formula & space group & case & functional & remark & result \\
\hline
Li2AgSn & F-43m & - & TASK & not checked against measurements & spin-summed Fermi surface area 25.1 Å⁻²; mean Fermi velocity vF 11.2 ×10⁵ m/s; N(EF) 0.250 states/(eV atom) \\
a-InGaZnO4 & - & Zn atom (neighbours O at 1.88, 1.91, 1.98 and 2.06 Å; nearest metal In at 2.92 Å; 2.21 Å from the defect) at interstitial H (charge +1; as a hydroxyl; nearest metals Zn at 2.2 Å, In at 2.5 Å, In at 2.6 Å, Ga at 2.6 Å and In at 2.7 Å) & LAK on r²SCAN geometries & such values missed their lab check; a learned potential made the glass & ⁶⁷Zn quadrupolar coupling constant C_Q -26.3 MHz; asymmetry parameter of the nuclear quadrupole interaction 0.66 \\
amorphous SiO2 with 2.1 OSiMe3 and 2.1 OH per nm² & - & O atom (in C2H4O2; bonded to C, and to Si of the surface) of reacted acetic acid (turned into C3H7O2 (with CH3 from the slab, on Si)), coverage 0.69 per nm² & HSE06 ΔSCF on r²SCAN+rVV10 geometries & not checked against measurements; one small patch, and a learned potential made the glass; the surface is metastable, as it has a lower form; other products may be lower & O 1s core-electron binding energy shift (ΔCEBE) relative to O bound to C in an isolated AcOH molecule -1.69 eV \\
a-In–Ga–Zn–O with cation ratio In:Ga:Zn = 1:3:2 & - & O atom (bonded to 3 Ga at 1.85 to 1.97 Å), no defects, quench #3 & HSE06 on r²SCAN geometries & such values missed their lab check; a learned potential made the glass & oxygen-17 quadrupolar coupling C_Q 5.71 MHz \\
amorphous HfO2 with 6.7 OH per nm² & - & bis(ethylcyclopentadienyl)ruthenium adsorbed on a full inhibitor layer of (dimethylamino)trimethylsilane (bound by SiMe3(NMe2) + H* → SiC3H9* + C2H7N; 2.5 per nm²), less one molecule per cell,, 1.19 nm² cell & r²SCAN+rVV10 & one patch of a glass that a learned potential made & closest H···Hf contact, H of the molecule to Hf of the surface 3.29 angstrom; height of the precursor's Ru relative to the undisturbed layer's topmost non-H atom -0.7 angstrom; net Bader charge on the adsorbed molecule -0.01 e \\
Rh & Fm-3m & argon diffusing interstitially & r2SCAN meta-GGA & not checked against measurements; the small cell strains the interstitial, raising its energy; the small cell strains the saddle, raising its energy & activation barrier for 3D migration neglecting zero-point vibrational energy 0.61 eV; zero-point-corrected energy barrier to three-dimensional migration 0.59 eV \\
SiHI3* ⟶ SiI3* + H* at the Ni-terminated (100) facet of δ-phase Ni2Si (lattice constants b < a < c) & - & - & rev-vdW-DF2 & not checked against measurements & energy of reaction with all species adsorbed separately -0.66 eV \\
amorphous TiO2 with 4.1 OH per nm² & - & MoO2Cl2 adsorbed on a full inhibitor layer of butanethiol (bound by BuSH + OH* → C4H9S* + H2O; 2.7 per nm²), less one molecule per cell,, 1.46 nm² cell & HSE06-D3(BJ)//r²SCAN+rVV10 & not checked against measurements; includes a rearrangement of the surface; one patch of a glass that a learned potential made & molecular adsorption energy (negative if bound) -1.50 eV \\
polar o-Hf0.5Zr0.5O2 with 6.25% of the cations replaced by Ti & - & epitaxially strained to the (111) plane of the polar phase at +2% biaxial strain, in its own lowest-energy orientation, single Hf15Zr15Ti2O64 SQS & HSE06 on r²SCAN+rVV10 geometries & not checked against measurements & calculated bandgap (counting any defect levels) 4.68 eV \\
ZrCp(NMe2)3 adsorbed on bare CoSi2(111), ending in a Si-Co-Si trilayer & - & molecularly adsorbed at 0.91 per nm² & vdW-DF2 & - & d_min(N_ads-Si_surf) 1.92 angstrom \\
amorphous Al2O3 (7.2 F nm⁻²) & - & reaction Al* + NH3(g) → Al(NH3)* at a top Al atom (originally bonded to 2 O and 2 F), 1.11 nm² surface cell & r²SCAN+rVV10 & not checked against measurements; a state may be metastable; one patch of a glass that a learned potential made; the surface is metastable, as it has a lower form & ΔE_rxn for the ligand-uptake step -1.27 eV \\
N2O(ad) → N2(ad) + O(ad) on EtCp/Ru(0001) (EtCp precoverage 1.9 × 10¹⁴ cm⁻²) & - & surface cell area 1.59 nm² & RPBE//rev-vdW-DF2 & the barrier may be too high, as the path starts above the reactants' lowest state; the saddle has no imaginary mode on a rigid slab; the saddle is mainly another motion than the bond's breaking; the clean surface's value is doubtful; the clean surface's cell may differ in width & change in transition-state energy from the clean surface, with both energies relative to the gas 0.68 eV \\